crystal & case & theory & remark & ¹⁴N quadrupole coupling constant e²qQ/h [MHz] & net unpaired spin inside the atomic Voronoi polyhedron [electrons] \\
\hline
AlN (aluminium nitride) & $\mathrm{Be_{Al}}$-$\mathrm{C_{N}}$ associate, charge -1, spin 1/2, about C3v symmetry, nucleus: N with 4 Al at 1.88 to 1.93 Å, 3.02 Å from the atom with the most spin, mean of 3 alike & r2SCAN on HSE06 geometries & - & 0.07 & 0.033 \\
GaN (gallium mononitride) & $\mathrm{Fe_{Ga}}$-$\mathrm{Li_{Ga}}$ associate, charge 0, spin 5/2, about C1 symmetry, nucleus: N with 3 Ga at 1.94 to 1.96 Å and 1 Li at 2.30 Å, 3.84 Å from the atom with the most spin & r2SCAN on HSE06 geometries & the ground state is unsure; may be spin-contaminated & 3.59 & 0.692 \\
cubic boron nitride & vanadium substituting for boron, charge -1, spin 3/2, about C3v symmetry, nucleus: N with 4 B at 1.53 to 1.57 Å, 4.03 Å from the atom with the most spin, mean of 3 alike & r2SCAN on HSE06 geometries & - & -0.49 & 0.009 \\